Simulation summary

According to ωB97X-D3(BJ), the transition state of the gas-phase silylation Co(tmeda)Cl2 + SiHCl3 → Co(SiCl3)(tmeda)Cl + HCl (quartet path; tmeda: tetramethylethylenediamine) has a breaking Co–Cl bond length of 2.71 Å, a MBO(Co–Cl) for the breaking bond of 0.28, a breaking H–Si bond length of 2.24 Å, a MBO(H–Si) for the breaking bond of 0.12, a length of the forming Co–Si bond of 2.50 Å and a Mayer bond order between the bond-forming Co and Si atoms of 0.74.